Compound & Symmetry & System & Theory & Net moment [μB per atom] & observed \\
\hline
EuAgTeF & P4/nmm, #129 & with the lattice vectors of EuAgSeF & BEEF-vdW & 1.75 & - \\
MnGaGe & P4/nmm, #129 & [100] axis strained uniaxially by -2.4% & vdW-DF & 0.79 & unstrained MnGaGe (Cu2Sb type, P4/nmm): saturation moment per atom 0.553 μB \\
Fe3GaAl2 & P4/mmm, #123 & -2.4% isotropic strain within the (001) plane & HSE06 hybrid DFT & 1.26 & - \\
B2 TiCu & - & with the lattice vectors of TiRu & TPSS & 0.45 & - \\